Formula, Space group, Functional, Average electron effective mass [mₑ]
CmMnSbO, "P4/nmm, #129", r2SCAN, 2.50
Rb2BiNpTe4 (rubidium bismuth neptunium telluride), "P2/m, #10", r2SCAN+rVV10, 0.31
C14H10N4S2, "P21/c, #14", r2SCAN+rVV10, 5.90
C13H12O4, "P21, #4", r2SCAN+rVV10, 15.00
ZnScInS4 (zinc scandium indium sulfide), "Imma, #74", r2SCAN, 0.53
potassium tetrachloroiodate(III), "I4/mcm, #140", r2SCAN+rVV10, 1.10
SrMg3TiN4, I41/a, r2SCAN, 0.91
LiCd2IO6, R-3, r2SCAN, 0.34